Computed values

crystal  space group  functional  result
Au8Al3  R-3c  SevenNet-l3i5 (machine-learned potential)  ΔEf -0.29 eV/atom
SnGe2C4Si  I-4  GFN1-xTB (tight binding)  energy relative to the composition-weighted average of SnGe6Si and SnC6Si in their I-4 forms 141.1 meV atom⁻¹